hexagonal GaN, gallium-site manganese, charge 0, spin 2, about C3v symmetry, nucleus: Ga with 4 N at 1.94 to 1.95 Å, 4.5 Å from the atom with the most spin, mean of 3 alike
functional: DD-PBE0 on HSE06 geometries
⁶⁹Ga quadrupolar coupling constant C_Q: 1.73 MHz
net unpaired spin inside the atomic Voronoi polyhedron: 0.000 electrons